formula  symmetry  case  functional  calculated band gap [eV]  measured
GaInB$_{2}$N$_{4}$  Amm2  +3.6% uniaxial strain along [010], other dimensions held  WC  1.6  -
intermetallic W$_{2}$MnRu  Fm-3m  -  GGA-PBEsol  0.0  -
SnSO  P2$_{1}$2$_{1}$2  -  HSE06 hybrid DFT  0.0  -
ZrHf$_{2}$Se$_{2}$Te$_{4}$  P3m1  -0.8% uniaxial strain along [11-20]  HSE06+D3(BJ)  0.0  -
strontium platinum germanide (SrPtGe$_{3}$)  I4mm  +1.2% uniaxial strain along [001]  HSE06 hybrid DFT  0.0  unstrained SrPtGe3 (BaNiSn3 type, I4mm): band gap 0 eV (a metal, no gap)
strontium calcium oxide (SrCaO$_{4}$)  C2  +1.5% biaxial strain in the (001) plane  PBE0  5.8  -
RbLaSnBr6  P312  -  GGA-PBEsol  3.1  -
In$_{2}$Bi$_{2}$S$_{5}$O  P1  -1.5% biaxial strain in the (010) plane  vdW-DF-C09  1.1  -
pyrophyllite dehydroxylate (Al$_{2}$Si$_{4}$O$_{11}$)  -  -  PBEsol+D3(BJ)  4.2  -
rubidium actinium lanthanum selenide (Rb$_{2}$AcLaSe$_{4}$)  P2/m  -  DSH  3.9  -
magnesium thorium bromide (MgThBr$_{6}$)  C2/m  -  HSE06+D3(BJ)  4.6  -
niobium vanadium phosphide (Nb$_{3}$VP$_{4}$)  P3m1  -  HISS  0.0  -
Ga$_{5}$NP$_{3}$As  R3m  -  HSE06 hybrid DFT  0.0  -
scandium tungsten selenide (Sc$_{3}$W$_{2}$Se)  Immm  -  r2SCAN+SOC  0.0  -
hexagonal zinc metatitanate  -  -1.2% biaxial strain in the (0001) plane  HISS  5.5  unstrained ZnTiO3 (R-3): band gap 3.1 eV
SrMn2As2  I4/mmm  at 0.5 GPa  HSE06 hybrid DFT  1.0  -